DFT (r2SCAN) predicts that Cd2ZnSe3 in Imm2 has a lowest antisite pair formation energy of 0.03 eV.
DFT (r2SCAN) predicts that NiAs-type NiPo (remark: another defect is cheaper) has a lowest antisite pair formation energy of 3.71 eV.
r2SCAN+rVV10 gives Ca$_{5}$Al$_{2}$Sb$_{6}$ in Pbam, #55 a lowest antisite pair formation energy of 2.27 eV.
r2SCANh predicts that CdAs$_{2}$ in I4$_{1}$22, #98 (elements: metals) has a lowest antisite pair formation energy of 2.54 eV.
r2SCAN+rVV10 gives HgSnSe in P2$_{1}$/m, #11 a lowest antisite pair formation energy of 0.53 eV.
DFT (r2SCAN) predicts that Ag$_{2}$CuSbS$_{4}$ in I$\bar{4}$2m, #121 has a lowest antisite pair formation energy of -0.02 eV.
DFT (r2SCAN) gives Ag2MnGeTe4 in I-42m a lowest antisite pair formation energy of 0.05 eV.
DFT (r2SCAN) gives CuGeAsSe in R3m, #160 a lowest antisite pair formation energy of 0.83 eV.
r2SCAN+rVV10 gives 1T'-TaTe$_{2}$ in C2/m, #12 a lowest antisite pair formation energy of 3.82 eV.
r2SCAN+rVV10 predicts that marcasite-type OsAs$_{2}$ (elements: metals) has a lowest antisite pair formation energy of 6.28 eV.
DFT (r2SCAN) gives Ca$_{5}$Al$_{5}$Bi in P$\bar{6}$m2, #187 a lowest antisite pair formation energy of 1.48 eV.
DFT (r2SCAN) gives V$_{2}$Mn$_{3}$Ga in P$\bar{3}$m1, #164 (elements: metals) a lowest antisite pair formation energy of 0.17 eV.
DFT (r2SCAN) predicts that B3 BeTe (remark: another defect is cheaper) has a lowest antisite pair formation energy of 9.85 eV.
DFT (r2SCAN) predicts that Ti$_{2}$Si in I4/mcm, #140 has a lowest antisite pair formation energy of 3.92 eV.
DFT (r2SCAN) predicts that Zr$_{2}$SbN$_{2}$ in P6$_{3}$/mmc, #194 (elements: metals) has a lowest antisite pair formation energy of 5.95 eV.
DFT (r2SCAN) gives VCoGe in Pnma, #62 a lowest antisite pair formation energy of 1.83 eV.